Computed values

Within r²SCAN+rVV10, the reaction Zn(CH3)2(g) → ZnCH3* + CH3* (dissociative adsorption; ZnCH3 goes to the Ga atom and CH3 to the As atom) at the two atoms of one dimer (bare Ga and bare As) on clean GaAs(001) with α-type c(4×4) reconstruction (mid-block dimer, 1.28 nm² periodic cell) is found to have a product-state bond length of the newly formed Zn–Ga bond of 2.49 Å and a product-state bond length of the newly formed C–As bond of 1.96 Å.